Simulation summary

r²SCAN with HSE06 band edges gives V2Ga5 in contact with AlGaN2(000-1) (remark: this method failed its lab check) an electron barrier of 1.06 eV and a hole barrier of 3.12 eV.
hybrid DFT (HSE06) gives substitutional Pt on the Au site at the Au(001)/β-Ga2O3(100) interface (2.83×10¹⁴ atoms/cm²) (remark: an idealized interface; the same calculation in r2SCAN failed its lab check on Si and Ge) an electron barrier of 0.47 eV and a hole barrier of 3.71 eV.
r²SCAN with HSE06 band edges predicts that AuSb2 in contact with Ge(110) (remark: this method failed its lab check) has an electron barrier of 0.55 eV and a hole barrier of 0.10 eV.
r²SCAN+rVV10 with HSE06 band edges predicts that the Ca-terminated CaZrO3(010)/Pd(001) interface has an electron barrier of 2.70 eV.
r²SCAN with HSE06 band edges gives Bi on GaSb(110) (remark: this method failed a lab check: a barrier's change between two contacts on one III–V crystal; this method failed a lab check: a barrier's change between two nitrides or other such compounds on Si or Ge) an electron barrier of 0.49 eV and a hole barrier of 0.05 eV. In experiments on Bi on GaSb, the Schottky barrier for electrons is 0.2 eV (300 K, n-type, highest reported value).
r²SCAN with HSE06 band edges predicts that YZn3 in contact with 4H-SiC(000-1) (remark: this method failed its lab check) has an electron barrier of 2.04 eV and a hole barrier of 1.09 eV.
r²SCAN with HSE06 band edges gives Zr on AlGaAs2(001) (remark: this method failed a lab check: a barrier's change between two contacts on one III–V crystal; this method failed a lab check: a barrier's change between two nitrides or other such compounds on Si or Ge) an electron barrier of 0.56 eV and a hole barrier of 1.18 eV.
r²SCAN+rVV10 with HSE06 band edges gives the HfSiO4(100)/Rh(111) interface an electron barrier of 3.34 eV.
r²SCAN+rVV10 with HSE06 band edges gives the I4/mmm WSi2(001)/Pm-3m BaSnO3(100) contact (remark: this method failed a lab check: a barrier's change between two metals on one substrate) an electron barrier of -0.59 eV and a hole barrier of 3.18 eV.
r²SCAN with HSE06 band edges predicts that Pd2Ga in contact with β-Ga2O3(100) (remark: this method failed its lab check) has an electron barrier of 0.70 eV and a hole barrier of 3.48 eV.
r²SCAN+rVV10 with HSE06 band edges gives the Pnma SrRuO3(010)/I4_1/a BaMoO4(001) contact (remark: this method failed a lab check: a barrier's change between two metals on one substrate) an electron barrier of 1.53 eV and a hole barrier of 4.00 eV.
r²SCAN+rVV10 with HSE06 band edges gives Re(0001) on ZrSiO4(101) (zircon structure) an electron barrier of 2.75 eV.